With PBEsol on HSE06 geometries, we obtain for Ba on Hf's site next to Nb on Hf's site in monoclinic HfO2 (space group P21/c) (charge -2, spin 1/2, about C1 symmetry, nucleus: O with 1 Hf at 1.99 Å, 1 Nb at 1.99 Å and 1 Ba at 2.55 Å, 1.99 Å from the atom with the most spin) (remark: the sign means little, as η is near 1) a quadrupole coupling eQVzz/h of ¹⁷O of -1.70 MHz.